Within GGA-PBEsol, Ca4Au5In (P4/mmm) is found to have an average DOS within approximately ±0.2 eV of the Fermi level of 0.555 states/eV per atom.
An ultrathin sheet of CrSb<sub>3</sub>S<sub>8</sub> (R-3m) (N = 2 layers) was studied in rVV10, where its average DOS within approximately ±0.2 eV of the Fermi level equals 0.321 states/eV per atom, its spin polarization near the Fermi level equals -9.84 % and its largest atomic spin magnetic moment equals 2.107 μB.
Within r2SCAN+D3(BJ), the (111) surface plane of body-centered cubic Na (slab thickness = 14.5 Å) (remark: doubtful) is found to have an average DOS within approximately ±0.2 eV of the Fermi level of 0.635 states/eV per atom.
Within GGA-PBEsol, the (101) surface plane of intermetallic Sc<sub>4</sub>NbCo<sub>5</sub> (P4/mmm) (slab thickness = 12.1 Å) is found to have an average DOS within approximately ±0.2 eV of the Fermi level of 0.799 states/eV per atom, a spin polarization near the Fermi level of 15.91 % and a largest atomic spin magnetic moment of 0.942 μB.
A thin film exposing the (100) face of intermetallic Ta<sub>4</sub>W (approximately 7 Å thick, {210} in cubic notation, with molybdenum replacing the outermost tantalum) was studied in rMS-RPBEl, where its average DOS within approximately ±0.2 eV of the Fermi level equals 0.929 states/eV per atom.
The (10-10) surface of LaScPd2Ga2 (P-3m1) (3.8 Å film) was studied in HSE03+SOC (remark: doubtful), where its average DOS within approximately ±0.2 eV of the Fermi level equals 0.998 states/eV per atom.
Within EV93, the (100) surface plane of intermetallic UBi<sub>2</sub> (P4/nmm) (slab thickness = 11.0 Å) (remark: not the ground state) is found to have an average DOS within approximately ±0.2 eV of the Fermi level of 1.600 states/eV per atom, a spin polarization near the Fermi level of 61.65 % and a largest atomic spin magnetic moment of 2.489 μB.
Within HSE, the (100) surface plane of CaPdMnGe<sub>2</sub> (calcium palladium manganese germanide) (I-4m2) (slab thickness = 8.3 Å) is found to have an average DOS within approximately ±0.2 eV of the Fermi level of 0.350 states/eV per atom and a largest atomic spin magnetic moment of 4.218 μB.